Simulation summary

Compound; Symmetry; Functional; Remark; Excess enthalpy over a mechanical mixture of P21/m Ga₂PAs and P21/m Al₂PAs [meV per atom]
Al₃GaP₂As₂; P1̄; HSEsol; doubtful: it includes the strain energy of another functional's geometry; -4.582